Calculated properties

Q: What does r2SCAN give for LuS3Sc (space group Fddd) (non-spin-polarized)?
A: The heat of formation is -2.24 eV per atom.

Q: What does r2SCAN+rVV10 give for Ba2Mn2Sb2O (space group P63/mmc)?
A: The largest atom-resolved magnetic moment is 3.67 μB, the magnetic polarization J is 0.00 T and the energetic preference for ferromagnetism over the lowest-lying alternative ordering is -109 meV per magnetic atom.

Q: What does HSE06 give for ordered Cs1.5Rb0.5Te3 (space group Pm)?
A: The calculated band gap is 1.42 eV.

Q: What does r2SCAN give for Ba2SnTcO6 (space group P4/mmm)?
A: The largest atom-resolved magnetic moment is 1.58 μB, the magnetic polarization J is 0.00 T and the energetic preference for ferromagnetism over the lowest-lying alternative ordering is -267 meV per magnetic atom.